Simulation summary

Calculations on Co2 Fe3 Mn3 Ni4 (P2/m) with PBEsol+DMFT yield a maximum PM-phase persistent d-shell moment of 3.388 Bohr magnetons and a maximum instantaneous local moment of a d shell of 3.575 Bohr magnetons.